Calculated properties

| Crystal | Space group | Theory | D_calc [g/cm³] | ΔE vs. competing phases [meV per atom] | Cohesive energy [eV atom⁻¹] |
|---|---|---|---|---|---|
| Rb4CdAs2 | R-3m | r2SCAN+rVV10 | 3.41 | -43 | 2.05 |